First-principles data

| crystal | symmetry | case | functional | remark | result |
|---|---|---|---|---|---|
| Au5AgSb | P4/mmm | -3% biaxial strain in the (100) plane | rSCAN | - | mean density of states in a window of roughly ±0.2 eV centred on EF 0.357 states/eV per atom |
| cubic CrCo2Sn | Fm-3m | on the lattice of CrRh2Sn | HLE17 | - | mean density of states in a window of roughly ±0.2 eV centred on EF 1.064 states/eV per atom; average electron speed at the Fermi level 2.905 10⁵ m/s; spin polarization near the Fermi level -46.78 %; highest spin moment of any atom 3.823 μ_B |
| rhombohedral In5N3As2 | R3m | - | DFT-PBEsol | doubtful | mean density of states in a window of roughly ±0.2 eV centred on EF 0.137 states/eV per atom |
| InB3N3P | Amm2 | at 2 GPa | GFN1-xTB (tight binding) | - | mean density of states in a window of roughly ±0.2 eV centred on EF 0.330 states/eV per atom |